Calculations on As4SeO in Pc, No. 7 with rev-vdW-DF2 yield an atomic volume of 20 Å3/atom.
With DFT (PBE), we obtain for TaVN2 in P-6 (+2% biaxial strain in the (0001) plane) a computed band-gap energy of 0.0 eV.
With HSEsol, we obtain for cubic PbTiO3 in Pm-3m (at 16 GPa) a computed band-gap energy of 2.6 eV.
With DFT (PBEsol), we obtain for indium manganese iron oxide (In2MnFeO6) in P-6m2, No. 187 (remark: doubtful) an electronic DOS in a window of about ±0.2 eV centered on the Fermi energy of 0.138 states/eV per atom and a spin polarisation in the vicinity of the Fermi level of -18.47 %.